Calculated properties

trigonal Si30BC28N (space group P3) / r²SCAN / shear modulus μ: 199 GPa / Young's modulus E: 461 GPa
AgAu2Sc2InO6 (space group C2/m) / r²SCAN / shear modulus μ: 40 GPa / Young's modulus E: 110 GPa